First-principles data

EtOH adsorbed on bare bixbyite Y2O3(111), coverage 0.52 per nm², reacted: split into C2H5O (on Y) and H (on O), 1 O-H bond opened
functional: RPBE-D3//r2SCAN+rVV10
remark: other products may be lower
reactive adsorption energy from the gas (negative if exothermic): -2.19 eV

PdAl2 in Fm-3m
functional: RPBE + Boltzmann transport with electron-phonon scattering
remark: the same calculation in r2SCAN missed its lab check
intrinsic (phonon-limited) resistivity ρ at 295 K: 6.76 micro-ohm cm
electron mean free path λ at 295 K, from the ρλ product and the phonon-limited resistivity: 11.9 nm

a free-standing (001) film of 6 cation layers cut from tetragonal (P42/nmc) HfO2, indexed on a 3.6 × 3.6 × 5.2 Å cell, with 2 H2O taken up on each face per 25 Å² cell
functional: r2SCAN on r2SCAN+rVV10 geometries
remark: the same calculation in r2SCAN+rVV10 missed its lab check; the film left that phase as it relaxed, and what it became depends on the search
ΔE per adsorbed H2O with respect to the clean film (negative when adsorption is favored): -1.549 eV

amorphous InGaZnO_x (In/Ga/Zn molar ratio 3/1/2), O atom (bonded to 4 In; 2.96 Å from the defect) at interstitial H (charge -1; as H on metal; nearest metals Ga at 1.8 Å, In at 1.8 Å, Zn at 2.9 Å, In at 3.0 Å and In at 3.3 Å)
functional: r2SCAN
remark: not checked against measurements; a learned potential made the glass; usually not the lowest form at this charge; without the cell's charged background, about 0.2 eV higher per unit of positive charge; with the core hole its sign may differ
O 1s binding energy shift in the initial-state approximation, relative to the O mean in the pristine film: 0.06 eV
ΔE_B(O 1s, initial state) with respect to the same site in the defect-free cell: -0.06 eV

adlayer of atomic H on Al/Cu-terminated θ-CuAl2(101), 1.41 nm² cell
functional: r2SCAN+rVV10//rev-vdW-DF2
remark: not checked against measurements; the surface itself rearranges; lies above a mixture of thinner and denser layers in rev-vdW-DF2
ΔE_f per adsorbate at 10.7 nm^-2 vs. H2(g), mean: -0.17 eV
ΔE_f per adsorbate at 12.8 nm^-2 vs. H2(g), mean: -0.17 eV

isolated neutral Y–Ba atom pair, lowest electronic state found, spin-unrestricted
functional: scalar-relativistic Hartree-Fock
remark: unlike r2SCAN's
number of unpaired electrons (n_α − n_β) at r = 1.2 Å: 3
number of unpaired electrons (n_α − n_β) at r = 1.6 Å: 5
number of unpaired electrons (n_α − n_β) at r = 2.6 Å: 1
number of unpaired electrons (n_α − n_β) at r = 2.8 Å: 1

tetragonal P42/nmc Hf0.5Zr0.5O2 with C substituting 6.25% of the cations, stress-free, one quasi-random Hf15Zr15C2O64 cell
functional: HSE06
remark: the same calculation in r2SCAN+rVV10 missed its lab check; the tetragonal cell is distorted, and is tetragonal only on average
mean static relative permittivity at constant strain: 27.1
smallest principal value of ε_r^S (static): 21.8
intermediate principal low-frequency dielectric constant at constant strain, ionic plus electronic: 29.1
largest eigenvalue of the static dielectric tensor at fixed strain: 30.5

MoF4* on the Mo/N-terminated β-Mo2N(001) surface
functional: rev-vdW-DF2
shortest Mo(adsorbate)–Mo(surface) bond length: 2.76 Å
closest F(ads)–Mo(surf) contact: 2.11 Å
largest Mo-F bond length inside the adsorbate: 2.03 Å